Zr2PdAu3Al2 [P3m1] by DFT-r2SCAN → volume-normalised absorption cross-section of a small spherical particle in water over 400–700 nm 11 μm²/μm³, volume-normalised absorption cross-section of a small spherical particle in water over 700–1350 nm 5.9 μm²/μm³
SrGa [Pnma] by DFT-r2SCAN → L* 75, CIELAB a* (+ red, − green) -3, b* 7, C* (CIELAB color) 8
BiMg7 [No. 187] by DFT-r2SCAN → reflectance at 450 nm 83 %, reflectance at 550 nm 84 %, reflectance at 633 nm 81 %, reflectance at 650 nm 81 %
NpCs2Br5Cl [No. 107] by r2SCAN+U → E_hull 2 meV per atom, mass density 4.52 g/cc
RuCs2Cl5F [No. 107] by r2SCAN+rVV10 → F 2p orbital occupancy per atom 5.5, occupied F 2p band center relative to the valence band maximum -4.56 eV
C5H14N2O7Se2V [P21] by r2SCAN+rVV10 shifted to the HSE06 gap → RI at 589 nm (along b) 1.70, refractive index at 24° from [001] at a wavelength of 589 nm 1.71, refractive index for 589 nm light polarised at an angle of 25° to the a-axis 1.76
Ru2Zr [No. 227] by DFT-r2SCAN → L* 89, CIELAB a* (+ red, − green) -4, b* 4, C* (CIELAB color) 5
GaNaSeS [No. 9] by DFT-HSE06 → calculated smallest direct gap 3.28 eV, calculated energy gap including spin-orbit interaction 3.26 eV
Ga5In3 [No. 123] by DFT-r2SCAN (remark: elastically unstable) → mass density 6.82 g/cc
Cs2TaI4Br2 [C2/m] by r2SCAN+rVV10 → magnetic moment 0.00 μB per atom
Mn15NiO32 [No. 166] by r2SCAN+U → effective density of states at the valence band edge at 300 K 1.5e+21 cm^-3, energy separation to the next valence band of the same spin 0.00 eV, energy spacing ΔE between the α- and β-spin valence-band tops 0.24 eV
GaMn2ZnO6 [No. 1] by r2SCAN+U shifted to the HSE06 gap → refractive index for 589 nm light polarised at an angle of 21° to the a-axis 2.55, refractive index at 11° from [001] at a wavelength of 589 nm 2.77, refractive index at 589 nm for light polarized at 27° to b 3.01
Al9Zn2Ca3 [No. 71] by DFT-r2SCAN → stiffness coefficient c11 122 GPa, stiffness coefficient c12 44.3 GPa, stiffness coefficient c13 28.3 GPa, stiffness coefficient c22 116 GPa, stiffness coefficient c23 35.8 GPa, stiffness coefficient c33 107 GPa
Bi2CdBa [No. 139] by r2SCAN+rVV10 → stiffness coefficient c11 81.9 GPa, stiffness coefficient c12 24.0 GPa, stiffness coefficient c13 22.2 GPa, stiffness coefficient c33 43.5 GPa, stiffness coefficient c44 22.0 GPa, stiffness coefficient c66 32.5 GPa
Pt3Np [No. 194] by DFT-r2SCAN → density of states at the Fermi level with spin-orbit coupling 0.42 per eV per atom
Fe6ScGe4 [No. 166] by DFT-r2SCAN → Sc 3d orbital occupancy per atom 2.1, band center ε_3d − EF of occupied Sc states -2.47 eV, Fe 3d orbital occupancy per atom 6.8, band center ε_3d − EF of occupied Fe states -2.98 eV, Ge 4s orbital occupancy per atom 1.5, band center ε_4s − EF of occupied Ge states -9.65 eV